According to r2SCAN, Si₃C (#160) (under 15 GPa) has an electronic density of states near the Fermi level (within about 0.2 eV) of 0.210 states/eV per atom and a ⟨vF⟩ of 9.225 10⁵ m/s.
According to PBEsol, MnTiSi₂ (#4) has an electronic density of states near the Fermi level (within about 0.2 eV) of 0.640 states/eV per atom, a spin polarization near the Fermi level of 5.05 % and a highest spin moment of any atom of 0.584 μ_B.
At the LDA level, AlIn₄PSb₄ (#99) shows an electronic density of states near the Fermi level (within about 0.2 eV) of 0.444 states/eV per atom.
At the PBEsol level, γ-TiAl (P4/mmm) shows an electronic density of states near the Fermi level (within about 0.2 eV) of 0.897 states/eV per atom, a ⟨vF⟩ of 3.747 10⁵ m/s and a relative total energy (P6̄m2 phase taken as zero) of -157.8 meV per atom.